DFT results

a single Cu adatom at an A step (with a square microfacet) of Ag(111) by transition-state theory on PBEsol with r²SCAN+rVV10's prefactor (remark: the same calculation in r2SCAN+rVV10 missed its lab check on barriers) → rate per path of hopping along the step's foot (25 °C) 200000 s⁻¹, rate per path of hopping along the step's foot (100 °C) 5.8e+06 s⁻¹, rate per path of hopping along the step's foot (250 °C) 2.7e+08 s⁻¹, rate per path of hopping along the step's foot (400 °C) 2.3e+09 s⁻¹
isolated Al adatom at the B-type step (triangular microfacet) on Hf(0001) by transition-state theory on r²SCAN+rVV10 with PBEsol's prefactor (remark: this method missed its lab check on barriers; the slab's magnetism may be an artefact) → rate per path of hopping along the step's foot (25 °C) 6700 s⁻¹, rate per path of hopping along the step's foot (100 °C) 380000 s⁻¹, rate per path of hopping along the step's foot (250 °C) 3.9e+07 s⁻¹, rate per path of hopping along the step's foot (400 °C) 5e+08 s⁻¹
isolated Pd adatom at the B-type step (triangular microfacet) on Au(111) by transition-state theory on RPBE with r²SCAN+rVV10's prefactor (remark: the same calculation in r2SCAN+rVV10 missed its lab check on barriers) → rate per path of hopping along the step's foot (25 °C) 3.9e+06 s⁻¹, rate per path of hopping along the step's foot (100 °C) 5.5e+07 s⁻¹, rate per path of hopping along the step's foot (250 °C) 1.1e+09 s⁻¹, rate per path of hopping along the step's foot (400 °C) 6e+09 s⁻¹
Sn adatom at a close-packed V(110) step by transition-state theory on PBEsol (remark: the same calculation in r2SCAN+rVV10 missed its lab check on barriers) → rate per path of hopping along the step's foot (25 °C) 7.6e+07 s⁻¹, rate per path of hopping along the step's foot (100 °C) 5.8e+08 s⁻¹, rate per path of hopping along the step's foot (250 °C) 5.9e+09 s⁻¹, rate per path of hopping along the step's foot (400 °C) 2.1e+10 s⁻¹
a single Mo adatom at an A step (with a square microfacet) of Pd(111) by transition-state theory on RPBE with PBEsol's prefactor (remark: the same calculation in r2SCAN+rVV10 missed its lab check on barriers; the adatom is metastable, as it's lower once it enters or rearranges the surface; functionals disagree on its spin; the slab's magnetism may be an artefact) → rate per path of hopping along the step's foot (25 °C) 0.16 s⁻¹, rate per path of hopping along the step's foot (100 °C) 78 s⁻¹, rate per path of hopping along the step's foot (250 °C) 94000 s⁻¹, rate per path of hopping along the step's foot (400 °C) 4.8e+06 s⁻¹
isolated Ti adatom at the B-type step (triangular microfacet) on Al(111) by transition-state theory on RPBE with r²SCAN+rVV10's prefactor (remark: the same calculation in r2SCAN+rVV10 missed its lab check on barriers; the adatom is metastable, as it's lower once it enters or rearranges the surface; functionals disagree on its spin; the prefactor is assumed, and may be tenfold off) → rate per path of hopping along the step's foot (25 °C) 1.5e+09 s⁻¹, rate per path of hopping along the step's foot (100 °C) 6.9e+09 s⁻¹, rate per path of hopping along the step's foot (250 °C) 3.9e+10 s⁻¹, rate per path of hopping along the step's foot (400 °C) 1e+11 s⁻¹
Re/Re(0001), single adatom at a B-type step by transition-state theory on PBEsol with r²SCAN+rVV10's prefactor (remark: the same calculation in r2SCAN+rVV10 missed its lab check on barriers) → rate per path of hopping along the step's foot (25 °C) 120 s⁻¹, rate per path of hopping along the step's foot (100 °C) 13000 s⁻¹, rate per path of hopping along the step's foot (250 °C) 2.7e+06 s⁻¹, rate per path of hopping along the step's foot (400 °C) 5.2e+07 s⁻¹
Zn adatom at a close-packed Cu(100) step by transition-state theory on PBEsol with r²SCAN+rVV10's prefactor (remark: the same calculation in r2SCAN+rVV10 missed its lab check on barriers) → rate per path of hopping along the step's foot (25 °C) 2.7e+07 s⁻¹, rate per path of hopping along the step's foot (100 °C) 2.9e+08 s⁻¹, rate per path of hopping along the step's foot (250 °C) 4.3e+09 s⁻¹, rate per path of hopping along the step's foot (400 °C) 1.9e+10 s⁻¹
a single Zr adatom at an A step (with a square microfacet) of Co(0001) by transition-state theory on RPBE (remark: the same calculation in r2SCAN+rVV10 missed its lab check on barriers; only a scale, as the barrier is under 3 kT) → rate per path of hopping along the step's foot (400 °C) 8.3e+10 s⁻¹